Computed values

At the RPBE on rescaled PBEsol geometries level, atomic H_ads on the (111) face of rhodium metal in Fm-3m (vicinal (332) face without reconstruction, 12.3 Å terraces separated by close-packed B ledges (triangular microfacets), one hydrogen atom per 8.0 Å of ledge, H occupying an hcp hollow at the ledge and bonding to 1 ledge and 2 terrace Rh) (remark: not checked against measurements) shows an energy relative to its best terrace site of 0.08 eV. At the RPBE on rescaled PBEsol geometries level, atomic H_ads on the (111) face of aluminum in Fm-3m (unreconstructed (332) vicinal face with 13.1 Å terraces, close-packed B ledges (triangular microfacets) decorated with one hydrogen atom per 8.5 Å, each attached to 1 Al of the ledge's top edge) (remark: not checked against measurements) shows an energy relative to its best terrace site of -0.30 eV. At the RPBE on rescaled PBEsol geometries level, atomic B_ads on the (111) face of copper in Fm-3m (bulk-terminated stepped (332) surface, B-type close-packed step with a triangular microfacet, 11.7 Å terraces, B at the step, one per 7.6 Å of step length, coordinated to 1 Cu at the step foot, 2 at the step edge and 2 on the terrace) (remark: not checked against measurements) shows an energy relative to its best terrace site of -0.75 eV. According to PBEsol, atomic B_ads on the (0001) face of ruthenium in P63/mmc (B at the square-microfacet, close-packed A step of an unreconstructed (01-19) surface (A and B steps alternate, terraces 10.5 Å wide on average), one B per 8.1 Å of step edge, with 2 Ru neighbours at the step foot and 2 at the step edge) (remark: not checked against measurements) has an energy relative to its best terrace site of -0.83 eV.